Simulation summary

Calculations on a zero-bias junction of w-Al₀.₇₅Sc₀.₂₅N(0001) with Si-terminated NiSi₂(111) on both sides (8 cation planes thick, ordered alloy with zigzag chains of the rarer cation, fluorite-type NiSi2 strained to fit the film, abrupt single-domain model, planes counted from the interface that the polarization points away from) with r2SCAN+rVV10 (remark: not checked against measurements) yield an out-of-plane polar shift between the cation and anion sublattices at cation layer 7 of 0.55 angstrom and an out-of-plane polar shift between the cation and anion sublattices at cation layer 8 of 0.58 angstrom.